Calculated properties

Q: What does r2SCAN give for the (110) face of CdSe4Sn3 [P4/mmm, no. 123] (film 8.8 angstroms in thickness) (remark: doubtful: the gap is so narrow that the bands may be crossed or inverted)?
A: The computed minimum direct energy gap is 0.365 eV.

Task: estimate the vdW-DF result for Al_Ga (site 2 of 7) in ordered In0.125Ga0.875N [Pm, no. 6] (1 of 14 replaced) (remark: doubtful: it includes the strain energy of another functional's geometry).
Answer: energy of substitution -2.20 eV

Task: estimate the MS-PBEl result for Rh_Pt (3-fold site) in Pt2S3 [R-3m, no. 166] (1 of 12 replaced).
Answer: N(E) within ~0.4 eV of E_F 0.228 states/eV per atom

Q: What does r2SCAN+SOC give for the (010) face of Au2CaZn5 [Immm, no. 71] (film 11.1 angstroms in thickness) (remark: doubtful: it includes the strain energy of another functional's geometry)?
A: The surface energy σ is 1.00 J/m^2.

Task: estimate the PET-MAD-S 1.6 (machine-learned potential) result for As2Ga3N [Cmc21, no. 36].
Answer: E_f -0.36 eV per atom

Task: estimate the PBEsol result for the (110) face of TaTi8 [I4/mmm, no. 139] (film 6.1 angstroms in thickness).
Answer: computed bandgap 0.00 eV

Q: What does r2SCAN give for S_N (3-fold site) in hexagonal N3W2 (1 of 24 replaced) (remark: doubtful: it includes the strain energy of another functional's geometry)?
A: The energy of substitution is -1.69 eV.

Q: What does MS-PBEl give for BrClO2Os [Fmm2, no. 42] (remark: doubtful: it includes the strain energy of another functional's geometry)?
A: The E_f is -0.46 eV per atom.

Task: estimate the r2SCAN result for neutral Va_Br in Br4Cs2I2Sn [I4/mmm, no. 139] (supercell size: 36 atoms, reference: pure elements).
Answer: formation energy 1.71 eV

Task: estimate the HISS result for the (11-20) surface of SrMg5P4 [P-3m1] (4.2 Å film) (remark: doubtful: it includes the strain energy of another functional's geometry).
Answer: surface energy σ 0.84 J/m^2

Task: estimate the PBEsol+DMFT result for Pt substituting for Co in Co2FeAl [Fm-3m] (1 in 16).
Answer: maximum dynamically screened moment of a d shell in the paramagnetic state 2.590 μ_B and largest instantaneous d-shell magnetic moment 2.793 μ_B

Q: What does r2SCAN+rVV10 give for Si_Sb in BaRh2Sb [R-3m, no. 166] (1 of 8 replaced)?
A: The N(E) within ~0.4 eV of E_F is 0.453 states/eV per atom.